## (001)-oriented Sr$_2$VN$_3$ surface (C2/c), t$_{film}$ = 18.3 Å
r2SCAN+rVV10 results
IP: 4.03 eV

## Ga3B2NP4 (R3m), (11-20) surface, 5.2 Å film
HSE results
IP: 5.68 eV

## RuTlOCl$_4$ (C2/m)
optPBE-vdW results
density of electronic states g(E) within roughly 0.2 eV on either side of the Fermi level: 0.382 states/eV per atom

## In$_3$AlGa$_2$P$_6$ (Cm)
PET-MAD-S 1.6 (machine-learned potential) results
isotropic aggregate V$_P$: 5.401 km s⁻¹
transverse wave speed c$_T$ in a polycrystalline solid: 3.033 km s⁻¹
θ$_D$ from elastic constants: 353.9 K

## TiSi$_4$C$_5$ (Imm2), neutral carbon vacancy defect (next to 2 Si and 2 Ti), 50-atom supercell, referenced to the pure elements
HSE results
ΔE$_f$: 2.08 eV

## Y$_2$IrGa (P4/mmm), neutral iridium vacancy defect, 32-atom supercell, referenced to the pure elements
PET-MAD-S 1.6 (machine-learned potential) results
ΔE$_f$: 1.29 eV

## ordered Si$_{0.75}$Ge$_{0.25}$C (Amm2)
r²SCAN results
effective mass of electrons: 0.36 mₑ

## (11$\bar{2}$0)-oriented ordered Ba$_2$Si$_{0.5}$Ge$_{0.5}$ surface (R$\bar{3}$m), t$_{film}$ = 5.5 Å
r²SCAN results
theoretical min. direct gap: 0.353 eV

## Ba$_3$Fe$_2$InO$_9$ (P$\bar{3}$m1), substitutional copper on the iron site, 1 of 4 replaced
r2SCAN+rVV10 results
density of electronic states g(E) within roughly 0.4 eV on either side of the Fermi level: 0.322 states/eV per atom
spin polarization ratio near the Fermi energy: -16.80 %
cell spin magnetic moment: 11.48 Bohr magnetons
largest local spin magnetic moment μ$_{spin}$: 2.773 Bohr magnetons

## Hf$_2$SnSe$_5$Te (Cm), nanosheet, 1L
LDA results
remark: doubtful
E$_{vac}$ − E$_{CBM}$: 5.66 eV

## SrAu$_3$Zn$_2$ (P6/mmm), substitutional tin on the zinc site, 1 of 12 replaced
rMS-RPBEl results
density of electronic states g(E) within roughly 0.4 eV on either side of the Fermi level: 0.387 states/eV per atom

## Ca3PtZn3 (P-1), Cu substituting for Zn (9-fold site), 1 in 12
HSE results
density of electronic states g(E) within roughly 0.4 eV on either side of the Fermi level: 0.479 states/eV per atom

## Ti$_3$Ru$_2$Cu (P4/mmm)
GGA-PBEsol results
density of electronic states g(E) within roughly 0.4 eV on either side of the Fermi level: 0.675 states/eV per atom

## Ti$_4$Ru$_5$Si (P4/mmm)
HSE results
density of electronic states g(E) within roughly 0.4 eV on either side of the Fermi level: 0.123 states/eV per atom

## (001)-oriented HfZr$_2$Rh$_3$ surface (Immm), t$_{film}$ = 14.9 Å
SCAN+rVV10 results
density of electronic states g(E) within roughly 0.2 eV on either side of the Fermi level: 0.462 states/eV per atom

## La$_2$IrO$_5$ (I$\bar{4}$), substitutional nitrogen on the oxygen site (next to 1 Ir), 1 of 20 replaced
r²SCAN results
a-axis length: 9.094 angstrom
cell length c: 5.805 angstrom
mean distance between the dopant and the closest atom: 1.713 angstrom
change in average atomic volume: 0.627 %